Simulation summary

With r²SCAN+rVV10, we obtain for the band of the bend of OH bonded to Si (4 modes per cell) at the reacting site after the step O-H* + SiMe3Cl → O-SiMe2Cl* + CH4 on α-cristobalite SiO2(101) slab bearing 4.9 single silanols (≡Si-OH) per square nanometer of surface (1.6 nm² per periodic cell) (remark: not checked against measurements; the product may have lower forms) an infrared intensity (per cell, field normal to the surface) of 220 km/mol.
Calculations on an O atom (neighbours Ga at 1.82 Å (which has 4 O), Zn at 1.97 Å (3 O), In at 2.09 Å (5 O); 2.41 Å from the defect) at an O vacancy (charge 0; the missing O was bonded to 1 In, 1 Ga and 1 Zn; nearest metals Zn at 1.7 Å, Ga at 1.7 Å, In at 2.5 Å, Ga at 2.6 Å and In at 2.9 Å) in amorphous InGaZnO4 (1 eV broadening, energy scale calibrated to ZnO's measured peak) with r²SCAN with a full core hole (remark: such values missed their lab check; a learned potential made the glass; includes a lasting rearrangement of the glass) yield an onset of the O K-edge absorption (where the cross-section reaches 0.25 Mb) of 532.00 eV, a centroid of the O K-edge absorption (over 528 to 548 eV) of 538.53 eV, a peak energy of the O K-edge absorption (1st of 2 peaks) of 535.1 eV and a peak energy of the O K-edge absorption (2nd of 2 peaks) of 544.1 eV.